Calculated properties

We ran r²SCAN+rVV10 on C14H12CoF2O6 [P21/c] and found that its elastic constant (C44) is 9.6 GPa, its elastic constant (C55) is 10.6 GPa, its elastic constant (C66) is 8.7 GPa, its elastic constant (C15) is 12.0 GPa, its elastic constant (C25) is 1.3 GPa and its elastic constant (C35) is 3.9 GPa. We ran r²SCAN+rVV10 on PbSnTe2 [P4/mmm] and found that its elastic constant (C11) is 83.3 GPa, its elastic constant (C12) is 49.8 GPa, its elastic constant (C13) is 3.5 GPa, its elastic constant (C33) is 130 GPa, its elastic constant (C44) is 16.6 GPa and its elastic constant (C66) is 63.1 GPa. When AgAl2La2 [C2/m] is calculated with r2SCAN, the elastic constant (C46) is 0.8 GPa. We ran r2SCAN on Sc4Ru3Ag [R-3m] and found that its elastic constant (C11) is 209 GPa, its elastic constant (C12) is 96.2 GPa, its elastic constant (C13) is 100 GPa, its elastic constant (C33) is 207 GPa, its elastic constant (C44) is 63.2 GPa and its elastic constant (C14) is 9.9 GPa. When alpha-BaO8P2Sn is calculated with r2SCAN, the elastic constant (C11) is 93.0 GPa, the elastic constant (C12) is 50.5 GPa, the elastic constant (C13) is 23.7 GPa, the elastic constant (C22) is 210 GPa, the elastic constant (C23) is 62.9 GPa and the elastic constant (C33) is 130 GPa. When Ba3Rh4Zn2 [C2/m] is calculated with r2SCAN, the elastic constant (C46) is 3.1 GPa. We ran r2SCAN on Mg3O4Zn [Cm] and found that its elastic constant (C46) is 3.3 GPa. We ran r²SCAN+rVV10 on AuTe3Y4 [Cmmm] and found that its elastic constant (C44) is 16.5 GPa, its elastic constant (C55) is 59.6 GPa and its elastic constant (C66) is 20.8 GPa. When GeO28S8Sr2 [P21/c] is calculated with r2SCAN, the elastic constant (C44) is 18.6 GPa, the elastic constant (C55) is 15.3 GPa, the elastic constant (C66) is 13.3 GPa, the elastic constant (C15) is -4.1 GPa, the elastic constant (C25) is -3.4 GPa and the elastic constant (C35) is -3.4 GPa. When SrCu2(TeO3)2Cl2 [P21] is calculated with r2SCAN, the elastic constant (C44) is 42.5 GPa, the elastic constant (C55) is 20.8 GPa, the elastic constant (C66) is 23.5 GPa, the elastic constant (C15) is 2.0 GPa, the elastic constant (C25) is -0.7 GPa and the elastic constant (C35) is -1.3 GPa. We ran r²SCAN+rVV10 on Ca2Sn3SrTe6 [C2/m] and found that its elastic constant (C11) is 103 GPa, its elastic constant (C12) is 10.7 GPa, its elastic constant (C13) is 14.4 GPa, its elastic constant (C22) is 72.5 GPa, its elastic constant (C23) is 41.2 GPa and its elastic constant (C33) is 71.3 GPa. When CaY2Au6 [P6/mmm] is calculated with r2SCAN, the elastic constant (C11) is 153 GPa, the elastic constant (C12) is 145 GPa, the elastic constant (C13) is 51.1 GPa, the elastic constant (C33) is 86.7 GPa and the elastic constant (C44) is 19.4 GPa. We ran r2SCAN on Sc3Pd4Si4 [Immm] and found that its elastic constant (C44) is 73.8 GPa, its elastic constant (C55) is 74.3 GPa and its elastic constant (C66) is 81.0 GPa. We ran r2SCAN on Sr4InP [C2/c] and found that its elastic constant (C11) is 40.2 GPa, its elastic constant (C12) is 16.0 GPa, its elastic constant (C13) is 11.4 GPa, its elastic constant (C22) is 44.8 GPa, its elastic constant (C23) is 11.4 GPa and its elastic constant (C33) is 42.4 GPa. We ran r²SCAN+rVV10 on EuSe4Y2 [Pnma] and found that its elastic constant (C11) is 72.9 GPa, its elastic constant (C12) is 32.3 GPa, its elastic constant (C13) is 34.5 GPa, its elastic constant (C22) is 112 GPa, its elastic constant (C23) is 40.3 GPa and its elastic constant (C33) is 107 GPa. We ran r2SCAN on MgZr2Pt [P4mm] and found that its elastic constant (C11) is 165 GPa, its elastic constant (C12) is 74.7 GPa, its elastic constant (C13) is 78.0 GPa, its elastic constant (C33) is 107 GPa, its elastic constant (C44) is 66.3 GPa and its elastic constant (C66) is 55.5 GPa. When NaTbP2S6 [P-1] is calculated with r2SCAN, the elastic constant (C24) is -4.5 GPa, the elastic constant (C25) is 1.9 GPa, the elastic constant (C26) is -2.9 GPa, the elastic constant (C34) is -9.4 GPa, the elastic constant (C35) is 2.7 GPa and the elastic constant (C36) is 2.4 GPa. We ran r2SCAN on AlPt2Rh [Fmmm] and found that its elastic constant (C11) is 311 GPa, its elastic constant (C12) is 217 GPa, its elastic constant (C13) is 176 GPa, its elastic constant (C22) is 258 GPa, its elastic constant (C23) is 223 GPa and its elastic constant (C33) is 336 GPa. We ran r2SCAN on TiMnAu6 [C2/m] and found that its elastic constant (C11) is 213 GPa, its elastic constant (C12) is 138 GPa, its elastic constant (C13) is 112 GPa, its elastic constant (C22) is 181 GPa, its elastic constant (C23) is 131 GPa and its elastic constant (C33) is 210 GPa. We ran r2SCAN on BaCu2Si [R-3m] and found that its elastic constant (C11) is 151 GPa, its elastic constant (C12) is 46.2 GPa, its elastic constant (C13) is 22.8 GPa, its elastic constant (C33) is 108 GPa, its elastic constant (C44) is 12.7 GPa and its elastic constant (C14) is -3.9 GPa. We ran r2SCAN on Ni2ScY2 [C2/m] and found that its elastic constant (C46) is -1.4 GPa. When Cu2O(AsO4) [Pc] is calculated with r2SCAN, the elastic constant (C46) is 2.1 GPa. When C8H5F [P21] is calculated with r²SCAN+rVV10, the elastic constant (C46) is 0.0 GPa. When Ba3Ti4O9 [C2] is calculated with r²SCAN+U, the elastic constant (C46) is -15.1 GPa.